Simulation summary

Formula, Symmetry, Functional, Remark, Enthalpy of mixing ΔH_mix from the P4/mmm end members WReO6 and WCrO6 [meV per atom]
CrO12ReW2, No. 139, PET-OMat-S (machine-learned potential), doubtful: the cell and its end members may not have kept one structure, -71.06